SrSnWO6 (P312)
functional: vdW-DF2
volume: 15.5 Å³ per atom

AlBN2 (Pmn21), at 12 GPa
functional: vdW-DF3-opt1
volume: 7.7 Å³ per atom

MgWS4 (P2/c)
functional: PET-OMAD-S (machine-learned potential)
remark: without LO-TO splitting
highest zone-center phonon frequency: 440 cm⁻¹

SrPbSO6 (P312)
functional: TASK
mean electron effective mass: 0.61 electron masses

CsIBr2 (R-3m)
functional: DFT-PBEsol
mean electron effective mass: 0.70 electron masses

LaScCu2O2Te2 (P4mm)
functional: MACE-MPA-0 (machine-learned potential)
volume: 19.2 Å³ per atom

TiBrCl2 (P1)
functional: rVV10
formation energy: -1.72 eV per atom

SrIn3 (R-3m)
functional: DFT (r2SCAN)
density: 5.848 g/cm³
mean distance to the nearest neighbour: 3.089 Å
lattice constant a: 4.806 Å
lattice constant c: 18.40 Å
mean distance from the In site to its 6 nearest neighbours: 3.123 Å

InGaO3 II, +0.8% biaxial strain in the (11-20) plane
functional: DFT (r2SCAN)
strain normal to the (11-20) plane: -0.786 %

ordered Al1.5Ga0.5O3 (Pc), +2% uniaxial strain along [010], other dimensions held
functional: DFT-PBEsol
lowest optical phonon at the zone centre (negative if imaginary): 158.2 cm⁻¹
mean electronic relative permittivity: 3.773
long-wavelength refractive index (mean over directions): 1.942

ThCr2Si2-type SrCo2Si2, -0.5% biaxial strain in the (001) plane
functional: hybrid DFT (HSE06)
density of states within about 0.2 eV of the Fermi level: 0.199 states/eV per atom
energy relative to the unstrained cell: 0.630 meV/atom
mean in-plane stress, positive in tension: -1.133 GPa

NaLaRuH6 (F-43m), +4.5% shear strain between [001] and [110]
functional: PBEsol+DMFT
largest lasting moment of a d shell in the paramagnet: 0.037 μB
largest instantaneous moment of a d shell: 1.286 μB

monoclinic dicopper tin trisulfide, at 9 GPa
functional: DFT (r2SCAN)
remark: without LO-TO splitting
highest zone-center phonon frequency: 401 cm⁻¹

ZrNbAl4 (F-43m), +1% biaxial strain in the (001) plane
functional: optB86b-vdW
volume: 16.9 Å³ per atom

SrAg5 (F-43m), at 2 GPa
functional: DFT-PBEsol
lowest optical phonon at the zone centre (negative if imaginary): 57.53 cm⁻¹

Al3B3As4Sb2 (P3m1), +1.5% biaxial strain in the (0001) plane, other dimensions held
functional: DFT (r2SCAN)
remark: without LO-TO splitting
highest zone-center phonon frequency: 610 cm⁻¹

IrPdCuGa (F-43m), +1% biaxial strain in the (001) plane
functional: HSEsol+SOC
computed band gap: 0.00 eV

Ni3In (I4/mmm)
functional: AM05
density of states within about 0.2 eV of the Fermi level: 1.334 states/eV per atom
mean Fermi velocity: 1.860 10⁵ m/s

Sr2IrCuC (P4/mmm)
functional: MACE-MPA-0 (machine-learned potential)
shear modulus (Hill average): 27.01 GPa
Young's modulus (Hill average): 70.13 GPa
elastic constant C11: 94.90 GPa
elastic constant C12: 17.00 GPa
elastic constant C13: 17.88 GPa
elastic constant C33: 285.2 GPa

CsAuMgTe2 (Cmme), +1.5% biaxial strain in the (010) plane
functional: hybrid DFT (HSE06)
computed band gap: 2.82 eV

GeMoO4 (I41md)
functional: DFT (r2SCAN)
formation energy: -1.88 eV per atom

ordered Sr0.5Ca0.5O (Pnma)
functional: SevenNet-0 (machine-learned potential)
volume: 16.3 Å³ per atom

dimagnesium silicate (Fd-3m)
functional: PBE0-1/3
computed band gap: 8.63 eV
observed: Mg2SiO4 (forsterite, Pnma): band gap = 7.8 eV

K2CdSnS4 (I-42m), +1.5% biaxial strain in the (110) plane, other dimensions held
functional: DFT-PBEsol
energy relative to the unstrained cell: 2.406 meV/atom
mean in-plane stress, positive in tension: 1.001 GPa